Simulation summary

Ag2CdI4 in I-42m, -2.4% biaxial strain in the (100) plane / r2SCAN / E(ε) − E(0): 2.215 meV/atom / mean in-plane stress σ∥ (positive = tensile): -0.399 GPa
CrB-type TaB, under biaxial strain of +1.6% in the (001) plane / LDA / near-Fermi-level density of states (DOS, window half-width ≈ 0.2 eV): 0.226 states/eV per atom / Fermi velocity averaged over the Fermi surface: 6.405 10⁵ m/s / E(ε) − E(0): 10.63 meV/atom / mean in-plane stress σ∥ (positive = tensile): 9.489 GPa
α-N in Pa-3, at 1.5 GPa / HSE06+D3 (remark: doubtful: the result may have an error that comes from the set-up or the analysis) / softest optical mode frequency at q = 0 (negative if unstable): -26.45 cm^-1
Ga2InBAs2P2 in Cm / HSE06 / electron effective mass: 0.15 m_0